Calculated properties

ScRhPt2 (space group P4/mmm), Hf_{Sc} defect, 1 in 8 by SOGGA → energy of substitution -0.64 eV
Ti4Rh5Al (101) (space group P4/mmm), 5.7 Å film by r2SCAN → surface energy γ 2.38 J m⁻²
Pt3SeTe5 (space group P31m), Te_{Pt}× defect, 27-atom cell, from the pure elements by revTPSS (remark: doubtful: it includes the strain energy of another functional's geometry) → defect formation enthalpy ΔH_f 1.64 eV
Hf2Pt3Ni3 (space group P63/mmc), Ti_{Hf} defect (site 2 of 2), 1 in 12 by SevenNet-0 (machine-learned potential) → energy of substitution 0.51 eV
Ni6SnTeSe (space group I4mm), (100) surface, 7.4 Å film by MACE-MPA-0 (machine-learned potential) → surface energy γ 1.16 J m⁻²
K2H2VOF5 (space group C2/c), v_{O}× defect, 44-atom cell, from the pure elements by r2SCAN → defect formation enthalpy ΔH_f 3.91 eV
Mo2CoNi (100) (space group I4/mmm), 3.7 Å film by LDA → vacuum work function 4.67 eV
4H-NbSe2 (space group P-6m2), Na_{Nb} defect (site 1 of 3), 1 in 16 by HSE06+D3(BJ) (remark: doubtful: the cells may differ in a second way, such as a distortion that only some of them made, so their differences needn't come from the stated change) → energy of substitution 3.13 eV
PtAg2Cu3 (space group Pmmm), Li_{Ag} defect, 1 in 12 by PBEsol → energy of substitution -0.82 eV
MgCdZn2Se4 (space group Cm), (010) surface, 4.1 Å film by r2SCAN+D3(BJ)-ATM → EA 3.33 eV
La2WN4 (001) (space group Fddd), 6.6 Å film by HSE06 → average nearest-neighbor distance 2.006 Å, separation of the film's two opposite outermost atomic planes 4.909 Å, min. internuclear distance 1.850 Å
Ti2WNi (space group P4/mmm) by LDA → near-Fermi-level density of states (DOS, window half-width ≈ 0.2 eV) 0.955 states/eV per atom, average band velocity magnitude at E_F 3.083 10⁵ m/s